First-principles data

We ran SCAN on Ga2AlP2As (I-4m2) and found that its hole eff. mass (directional harmonic avg.) is 0.242 m0.
When NbCsNa2O4 (I-42m, No. 121) is calculated with DFT (LDA) (remark: doubtful), the hole eff. mass (directional harmonic avg.) is 2.280 m0.